Computed values

In₃P₂As(10-10) in P6₃mc, d_slab = 7.3 Å
functional: DFT-PBEsol
ionisation energy: 5.03 eV

WSn3S5Se3 in Cm, neutral W-on-Se antisite (site 2 of 3), 24-atom cell
functional: r2SCAN+SOC
DOS near E_F (about ±0.4 eV): 0.430 states/eV per atom

CaRh₂GaSi in P4/nmm, Zn_Ga defect, 1 in every 6 substituted
functional: DFT (r2SCAN)
DOS near E_F (about ±0.4 eV): 0.342 states/eV per atom

Al₂Se₃ (aluminum selenide) in Imm2, (110) surface plane, d_slab = 18.1 Å
functional: TASK
conduction band minimum below the vacuum level: 3.34 eV